We ran r2SCAN on V$_{\mathrm{O}}$-mediated Cl$_{\mathrm{O}}$ diffusion in bixbyite Y$_{2}$O$_{3}$ (charge state +1) (remark: At the highest saddle the closed shell isn't the lowest electronic state; If the spin changes on the way, to 2 unpaired electrons, the barrier in r2SCAN could be as low as 2.29 eV) and found that its 3D migration barrier is 2.45 eV and its highest saddle-point energy for solute jumps is 2.15 eV.

We ran HSE06 on V$_{\mathrm{As}}$-mediated Se$_{\mathrm{As}}$ diffusion in ordered zincblende InGaAs$_{2}$ (charge state +2) (remark: The guest and the vacancy have formal charges of one sign, so they may repel, and be kept together only by the definition) and found that its migration energy in the (0 0 1) plane is 2.54 eV.